First-principles data

Mo [Im-3m] / AM05 / DOS near E_F (about ±0.2 eV): 0.627 states/eV per atom / Fermi-surface average of v_F: 7.810 10⁵ m/s